Simulation summary

HISS run on monoclinic hafnium oxide (space group P2₁/c), complex of a N atom occupying an O lattice site and H in an interstitial position, O site surrounded by 3 Hf atoms averaging 2.08 Å away, m_tot(q = +1) = 1 μB, m_tot(q = 0) = 0 μB (remark: one charge is never the lowest (negative U); such values missed their lab check) finished: emission width at 0 K (electron capture at charge +1) = 0.60 eV
HISS run on beta-silicon nitride, Ti atom occupying a Si lattice site, spin state with total moment 0 μB for defect charge 0 and 1 μB for defect charge -1 (remark: such values missed their lab check) finished: emission width at 0 K (electron capture at charge 0) = 0.65 eV, emission width at 0 K (hole capture at charge -1) = 0.64 eV
hybrid DFT (HSE06) run on gallium nitride, Pb atom occupying a Ga lattice site, spin state with total moment 1 μB for defect charge 0 and 0 μB for defect charge -1 (remark: such values missed their lab check) finished: emission width at 0 K (hole capture at charge -1) = 0.44 eV
hybrid DFT (HSE06) run on 4H-SiC (space group P63mc), Rh on Si's site, on the hexagonal site of Si, net spin 1 μB at charge 0 and 2 μB at charge -1 (remark: such values missed their lab check) finished: emission width at 0 K (electron capture at charge 0) = 0.36 eV, emission width at 0 K (hole capture at charge -1) = 0.36 eV
DD-r2SCAN run on quartz (silica) (space group P3₂21), complex of an As atom occupying a Si lattice site and an O monovacancy, spin state with total moment 1 μB for defect charge 0 and 0 μB for defect charge -1 (remark: such values missed their lab check) finished: emission width at 0 K (electron capture at charge 0) = 0.59 eV, emission width at 0 K (hole capture at charge -1) = 0.60 eV
DFT (r2SCAN) run on carbon (space group Fd-3m), substitutional F, spin state with total moment 1 μB for defect charge 0 and 2 μB for defect charge -1 (remark: may be a broken-symmetry spin state; such values missed their lab check) finished: emission width at 0 K (electron capture at charge 0) = 0.15 eV, emission width at 0 K (hole capture at charge -1) = 0.16 eV
hybrid DFT (HSE06) run on diamond cubic Si (space group Fd-3m), B on Si's site next to a vacancy of Si, net spin 0 μB at charge +1 and 1 μB at charge 0 (remark: such values missed their lab check) finished: emission width at 0 K (electron capture at charge +1) = 0.11 eV
hybrid DFT (HSE06) run on zinc-blende SiGe (space group F-43m), vacancy of Si next to a vacancy of Si, an ordered alloy, net spin 1 μB at charge +1 and 0 μB at charge 0 (remark: the same atoms are lower as another defect; it has rearranged away from the named sites; the spin is unsure; may be a broken-symmetry spin state; such values missed their lab check) finished: emission width at 0 K (electron capture at charge +1) = 0.10 eV
HISS run on germanium, complex of substitutional C and H in an interstitial position, overall spin moment 1 μB when the defect charge is 0, 0 μB when it is -1, metastable arrangement when it is -1 (remark: such values missed their lab check) finished: emission width at 0 K (hole capture at charge -1) = 0.16 eV
DD-r2SCAN run on rutile (titanium dioxide), Ag atom occupying a Ti lattice site, overall spin moment 1 μB when the defect charge is 0, 0 μB when it is -1, metastable arrangement when it is 0 (remark: the spin is unsure; depends on the cell's size; such values missed their lab check) finished: emission width at 0 K (electron capture at charge 0) = 0.55 eV
DFT (r2SCAN) run on monoclinic ZrO2 (space group P21/c), Rh on Zr's site, net spin 2 μB at charge +1 and 1 μB at charge 0 (remark: such values missed their lab check) finished: emission width at 0 K (electron capture at charge +1) = 0.48 eV
DD-r2SCAN run on α-alumina, Au in an interstitial position, spin state with total moment 0 μB for defect charge +5 and 1 μB for defect charge +4 (remark: the same atoms are lower as another defect; one charge is never the lowest (negative U); an unsure charge correction; such values missed their lab check) finished: emission width at 0 K (electron capture at charge +5) = 0.86 eV
HISS run on CuAu-type InGaAs₂, In monovacancy, spin state with total moment 2 μB for defect charge -1 and 1 μB for defect charge -2 (remark: such values missed their lab check) finished: emission width at 0 K (hole capture at charge -2) = 0.09 eV
DD-r2SCAN run on beta-gallium oxide, Te atom occupying an O lattice site, O site surrounded by 3 Ga atoms averaging 1.91 Å away, m_tot(q = +5) = 1 μB, m_tot(q = +4) = 0 μB (remark: it has rearranged away from the named sites; one charge is never the lowest (negative U); the same atoms are lower as another defect; an unsure charge correction; such values missed their lab check) finished: emission width at 0 K (electron capture at charge +5) = 0.50 eV
DFT (r2SCAN) run on aluminum nitride, complex of an Y atom occupying an Al lattice site and an Al monovacancy, overall spin moment 1 μB when the defect charge is -2, 0 μB when it is -3, metastable arrangement when it is -2 (remark: such values missed their lab check) finished: emission width at 0 K (electron capture at charge -2) = 0.43 eV
HISS run on IGZO (space group P2/m), oxygen divacancy, cation-ordered structure, O site coordinated by 2 Ga + 2 Zn (mean distance 1.99 Å) and O site coordinated by 2 Ga + 2 Zn (mean distance 1.99 Å), total magnetic moment 1 μB for q = +1 and 0 μB for q = 0, metastable configuration at q = +1 (remark: one charge is never the lowest (negative U); such values missed their lab check) finished: emission width at 0 K (hole capture at charge 0) = 0.41 eV